DFT results

BAlAsBi in P3m1; PBE+D4; elastic stiffness constant C33: 182.6 GPa; elastic stiffness constant C44: 34.57 GPa; Poisson's ratio (Voigt–Reuss–Hill average): 0.225; polycrystalline P-wave velocity: 4.730 km/s; transverse sound velocity v_t of the polycrystalline aggregate: 2.816 km/s; Debye temperature (elastic): 331.9 K